monoclinic AgGaSSe (space group Cc, no. 9) was studied in PBEsol, where its mean electron effective mass equals 0.09 m_e.